DFT results

With DFT-HSE06, we obtain for monoclinic RbNaMgO2 (No. 15) (at 15 GPa) a theoretical smallest direct gap of 5.390 eV.
Calculations on orthorhombic HfTi2Fe (No. 71) with MS0 yield a volume of 16.0 Å³ per atom.
With rev-vdW-DF2, we obtain for orthorhombic ordered Hf0.5Zr0.5O2 (No. 31) (+3% uniaxial strain along [100], other dimensions held) a theoretical band gap of 3.36 eV.
Calculations on monoclinic InScGaB2N5 (No. 8) with DFT-PBEsol yield a lowest optical phonon at the zone centre (negative if imaginary) of -123.9 cm⁻¹, a mean electronic relative permittivity of 7.224 and a long-wavelength refractive index (mean over directions) of 2.688.
With SevenNet-l3i5 (machine-learned potential), we obtain for orthorhombic Rb4Br2IClF4 (No. 38) a volume of 29.2 Å³ per atom.
With PET-MAD-S 1.6 (machine-learned potential), we obtain for tetragonal ordered Hf0.5Ti0.5Au (No. 99) (-2.25% biaxial strain in the (001) plane, other dimensions held) (remark: without LO-TO splitting) a top optical phonon of 259 cm⁻¹.
Calculations on rhombohedral Ag8SF6 (No. 148) with B3LYP+SOC yield a theoretical band gap of 1.50 eV.
With PET-OMat-S (machine-learned potential), we obtain for monoclinic Ga2Al4InP7 (No. 8) a volume of 21.6 Å³ per atom.
With DFT-HSE06, we obtain for monoclinic CdCl3 (No. 5) an energy of formation of -0.86 eV per atom.
With LDA+U, we obtain for CdZrSeO6 (P312) (on the lattice of CdTiSeO6) a lowest optical phonon at the zone centre (negative if imaginary) of -110.2 cm⁻¹.
Calculations on trigonal TaTiC (No. 157) with DFT-HSE06 yield a volume of 13.3 Å³ per atom.
With r²SCAN+D3(BJ)-ATM, we obtain for monoclinic LiTaNb2O8 (No. 8) (remark: doubtful) a mean electron mass of 1.47 electron masses.
Calculations on tetragonal Sc4RhIn (No. 123) (on the lattice of Hf4RhIn) with DFT-PBEsol yield a net moment of 0.32 μB per atom.
With DFT-HSE06, we obtain for tetragonal Rb2SeBr4 (No. 139) an energy of formation of -1.20 eV per atom.
Calculations on tetragonal Au2PdZn (No. 123) with DFT-PBEsol (remark: doubtful) yield a mean Fermi velocity of 8.358 10⁵ m/s.
With revPBE0, we obtain for monoclinic MgSnPAs (No. 9) a volume of 26.5 Å³ per atom.